Task: estimate the HSE06 ΔSCF on r²SCAN+rVV10 geometries result for a surface O atom (bonded to 3 Hf, and to Al of the adsorbate; 2.9 Å below the adsorbate-free surface's top heavy atom) beside intact adsorbed AlMe2(OiPr) on amorphous HfO2 surface at a coverage of 6.7 OH per nm² (adsorbed at an areal density of 0.84/nm²) (remark: its lab check passed, but had no case like this; one small patch, and a learned potential made the glass).
Answer: core-level O 1s binding energy (from the vacuum level of the adsorbate-free surface, calibrated to one measured line) 535.23 eV and core-level O 1s binding-energy shift (relative to the substrate's own line) 0.88 eV

Q: What does LAK ΔSCF on r²SCAN geometries give for a Ga atom (with a share of the trapped electrons; neighbours O at 1.94, 1.97 and 1.98 Å; nearest metal Zn at 2.46 Å; 1.47 Å from the defect) at an O vacancy (charge 0; the missing O was bonded to 1 In, 1 Ga and 2 Zn; nearest metals Ga at 1.5 Å, Zn at 1.5 Å, Zn at 2.3 Å, In at 2.7 Å and Ga at 3.4 Å) in amorphous In-Ga-Zn-O (In:Ga:Zn = 1:3:2) (remark: not checked against measurements; a learned potential made the glass)?
A: The core-level Ga 2p binding-energy shift (relative to its element's mean in the defect-free film) is -0.10 eV.

Task: estimate the RPBE result for Cl_Sc at the Σ5 (310)[001] STGB in L1₂ Al3Sc (A = 1.06 nm² per solute) (remark: not checked against measurements).
Answer: segregation energy from a substitutional site in bulk Al3Sc (negative if bound) (most stable site) -1.52 eV

Q: What does ωB97M-V/SMD//B3LYP-D4 give for hydrolysis of the Ga–O bond in the Ga2O3 cluster model Ga(OH)2(H2O)-OGa(OH)2(H2O) by H2O in aqueous solution (hydrolysis pathway, in pure water, 3 extra water molecules treated explicitly) (remark: this method missed its lab check; the metal has fewer neighbors than in many solids, so may react far more easily than its film; the metal may hold too few waters; ωB97M-V's barriers on metals are below measured ones; forms with a further bridge, which can be much lower, were left out)?
A: The gas-phase electronic part of the Gibbs energy barrier at 25 °C is 36.8 kJ/mol, the continuum solvation part of the Gibbs energy barrier at 25 °C is -10.6 kJ/mol, the zero-point part of the Gibbs energy barrier at 25 °C is 0.6 kJ/mol, the thermal enthalpy part of the Gibbs energy barrier at 25 °C is -3.5 kJ/mol and the entropic (-TΔS) part of the Gibbs energy barrier at 25 °C is 8.0 kJ/mol.

Q: What does CCSD(T)//PBE0-D3(BJ) give for the gas-phase reaction Mg(OiPr)2 → Mg(OH)(OiPr) + propene (remark: not checked against measurements)?
A: The reaction enthalpy at 298 K is 55.8 kJ/mol.

Task: estimate the scalar-relativistic Hartree-Fock result for the Br–Cd pair (neutral atoms, isolated) (lowest potential curve found, separated-atom asymptote set to zero) (remark: not checked against measurements).
Answer: interaction energy (2.2 Å apart) -0.751 eV and interaction energy (2.4 Å apart) -1.375 eV

Q: What does ωB97X-D3(BJ) give for the gas-phase reaction Hf(CH3O)(MeCp)2(CH3) + Si(OH)(NH2)3 → Hf(OSi(NH2)3)(CH3O)(MeCp)2 + CH4 (second reactant: a molecular model of a silanol on nitride; surface modeled: silicon nitride)?
A: The Hf-C distance (reacting bond in the first reactant) is 2.27 Å, the Hf-C Mayer bond order (reacting bond in the first reactant) is 1.07, the Hirshfeld charge on the Hf in the first reactant is 0.56 e, the H-O distance (reacting bond in the second reactant) is 0.96 Å and the H-O Mayer bond order (reacting bond in the second reactant) is 0.94.

Q: What does r²SCAN give for a Si atom occupying a P lattice site (Si_P) in zinc-blende InP in F-43m, No. 216 (lowest-energy configuration for each charge state)?
A: The relaxation volume (charge -1, Fermi level at the valence band top) is 4.4 Å³, the relaxation volume (charge -1, Fermi level at the conduction band bottom) is -9.3 Å³, the slope of the formation energy with tensile biaxial strain in the (001) plane (charge -1, Fermi level at the valence band top) is -17 meV/% and the slope of the formation energy with tensile strain under uniaxial stress along [110] (charge -1, Fermi level at the valence band top) is -8 meV/%.

Q: What does HSE06-D3(BJ)//r²SCAN+rVV10 give for the reaction O-H* + Hf(NO3)4 → O-Hf(NO3)3* + HNO3 at a full inhibitor layer of bis(dimethylamino)dimethylsilane (bound by SiMe2(NMe2)2 + H* → SiC4H12N* + C2H7N; 2.1 per nm²) on a-SiO2 with a surface OH coverage of 4.1 per nm² (lateral cell area: 1.45 nm²) (remark: not checked against measurements; one patch of a glass that a learned potential made; the slab has a lower form)?
A: The reaction energy (from the separated reactants to the separated products) is 0.77 eV.

Q: What does HSE06 on r²SCAN geometries give for an O atom (bonded to 1 In and 3 Zn; 3.55 Å from the defect) at an O vacancy (charge 0; the missing O was bonded to 3 In and 2 Zn; nearest metals In at 1.5 Å, Zn at 2.2 Å, Zn at 2.3 Å, In at 2.6 Å and In at 2.6 Å) in a-InZnO (In:Zn = 1:5) (remark: such values missed their lab check; a learned potential made the glass)?
A: The quadrupole coupling C_Q of ¹⁷O is 2.03 MHz.

Q: What does r²SCAN+rVV10 give for H2O adsorbed on a free monolayer of h-BN (coverage 0.74 per nm², intact)?
A: The shortest hydrogen bond (O-H···N, from the adsorbate's H to the acceptor) is 2.27 Å and the largest change in O-H bond length on adsorption is 0.004 Å.

Q: What does r²SCAN give for an In atom (bonded to 6 O; 3.64 Å from the defect) at an O vacancy holding one H (charge +1; as H on metal; the missing O was bonded to 1 In and 3 Zn; nearest metals Zn at 1.9 Å, Zn at 2.0 Å, Zn at 2.1 Å, Zn at 2.7 Å and In at 3.0 Å) in amorphous In-Zn oxide (In:Zn = 1:1) (remark: not checked against measurements; a learned potential made the glass; includes a lasting rearrangement of the glass; without the cell's charged background, about 0.2 eV higher per unit of positive charge; with the core hole its sign may differ)?
A: The initial-state In 1s binding-energy shift (relative to its element's mean in the defect-free film) is -0.27 eV and the initial-state In 1s binding-energy shift (relative to the same atom without the defect) is -0.18 eV.